We ran DFT (PBEsol) on spinel Ge2SiN4 (+3% (111) biaxial strain) and found that its E(ε) − E(0) is 32.34 meV per atom and its mean in-plane stress σ∥ (positive = tensile) is 17.31 GPa. We ran rev-vdW-DF2 on Zr4PtAu [P4/mmm] and found that its calculated energy gap is 0.00 eV.